Q: What does r2SCAN meta-GGA give for CaGa5 (I4/mmm)?
A: The mean Bader basin volume (Ca) is 14.7 Å³ and the mean Bader basin volume (Ga) is 21.0 Å³.

Task: estimate the r2SCAN meta-GGA result for PaTc2Al (P4/mmm).
Answer: mean Bader basin volume (Pa) 18.4 Å³, mean Bader basin volume (Tc) 19.8 Å³ and mean Bader basin volume (Al) 9.8 Å³

Task: estimate the r2SCAN+rVV10 result for Na3TlBi2Se6 (C2/m, monoclinic).
Answer: mean Bader basin volume (Na) 9.7 Å³, mean Bader basin volume (Tl) 21.4 Å³, mean Bader basin volume (Bi) 23.2 Å³ and mean Bader basin volume (Se) 35.7 Å³

Task: estimate the r2SCAN meta-GGA result for Ca2AuIn8 (P4/mmm).
Answer: mean Bader basin volume (Ca) 14.5 Å³, mean Bader basin volume (Au) 26.1 Å³ and mean Bader basin volume (In) 27.7 Å³

Q: What does r2SCAN+rVV10 give for Fr2Rb5O2Br3 (I4/mmm, tetragonal)?
A: The mean Bader basin volume (Fr) is 47.0 Å³, the mean Bader basin volume (Rb) is 28.1 Å³, the mean Bader basin volume (O) is 19.6 Å³ and the mean Bader basin volume (Br) is 47.7 Å³.

Q: What does r2SCAN meta-GGA give for CePd2Zn3 (P6/mmm, hexagonal)?
A: The mean Bader basin volume (Ce) is 21.4 Å³, the mean Bader basin volume (Pd) is 19.3 Å³ and the mean Bader basin volume (Zn) is 15.4 Å³.

Q: What does r2SCAN+rVV10 give for Ag2In2GeSe6 (Cc, monoclinic)?
A: The mean Bader basin volume (Ag) is 22.7 Å³, the mean Bader basin volume (In) is 20.1 Å³, the mean Bader basin volume (Ge) is 14.5 Å³ and the mean Bader basin volume (Se) is 31.1 Å³.

Task: estimate the r2SCAN meta-GGA result for YPt2Zn3 (P6/mmm, hexagonal).
Answer: mean Bader basin volume (Y) 16.1 Å³, mean Bader basin volume (Pt) 21.6 Å³ and mean Bader basin volume (Zn) 14.2 Å³